DFT results

Compound	Space group	Method	Computed min. direct gap [eV]
C₄H₈N₂O₂Te	P1̄	GW (G0W0@r2SCAN)	4.589